Calculations on neutral Co on the Pd site in Ti₄Co₃Pd (#166) (32-atom supercell, elemental reference states) with GGA-PBEsol yield a defect formation enthalpy ΔHf of 0.03 eV. With r²SCAN+D3(BJ), we obtain for substitutional Ga on the Mo site in 2H-MoSe₂ (#194) (site fraction 1/8) (remark: doubtful) a net spin magnetisation per cell of 0.253 μ_B and a largest single-site spin moment (m_max) of 0.060 μ_B. With r²SCAN, we obtain for Ge substituting for As (site 1 of 2) in Ga5As3Se3 (Pmm2) (1 in 12) a substitution energy E_sub of 1.37 eV. Calculations on Ge2SnTe4 (C2/m) with r²SCAN+SOC (remark: doubtful: it includes the strain energy of another functional's geometry) yield a formation energy from the elements of -0.05 eV per atom. With HSE, we obtain for the (100) surface plane of ZnSeF (#5) (film 10.2 angstroms in thickness) an ionization energy of 6.27 eV. Calculations on ZnSnPSb (#24) with r²SCAN+D3(BJ) yield a theoretical occupied-unoccupied gap of 0.197 eV. With OFR2, we obtain for a neutral vacancy on the Zn sublattice in RhNiZn₂ (#225) (32-atom supercell, elemental reference states) (remark: doubtful: it includes the strain energy of another functional's geometry) a defect formation enthalpy ΔHf of 2.65 eV. With PET-OMat-S (machine-learned potential), we obtain for substitutional Cd on the Ca site in CaGa₂O₄ (#227) (site fraction 1/4) a substitution energy E_sub of 3.54 eV. Calculations on the (110) surface plane of Ni₃CuAl₂ (#123) (film 6.1 angstroms in thickness) with MS-B86bl (remark: doubtful: it includes the strain energy of another functional's geometry) yield a surface formation energy of 1.74 J/m^2. Calculations on the (11-20) surface of InSnBr3 (R-3) (7.8 Å film) with WC yield an ionization energy of 5.22 eV. Calculations on the (101̄0) surface plane of UIrSn (#189) (film 18.9 angstroms in thickness) with PET-OMat-S (machine-learned potential) yield a surface formation energy of 1.24 J/m^2. With MACE-MPA-0 (machine-learned potential), we obtain for the (001) surface plane of Mn₂Pd₆Ag (#12) (film 7.8 angstroms in thickness) (remark: not the ground state) a surface formation energy of 1.69 J/m^2. Calculations on a (100) film of SrAg2GaSi (about 9 Å thick (on the ordered crystal's own axes)) with TM yield a N(E) within ~0.2 eV of EF of 0.363 states/eV per atom. Calculations on a neutral vacancy on the La sublattice in LaRh₂B₂N (#139) (30-atom supercell, elemental reference states) with r²SCAN+SOC (remark: doubtful: it includes the strain energy of another functional's geometry) yield a defect formation enthalpy ΔHf of 4.63 eV. With GGA-PBEsol, we obtain for Si₂GeSn (#42) a formation energy from the elements of 0.18 eV per atom. With HISS, we obtain for a neutral Zn vacancy (site 1 of 3) in Ba4PdZn3 (Pmm2) (32-atom cell) a N(E) within ~0.4 eV of EF of 0.719 states/eV per atom.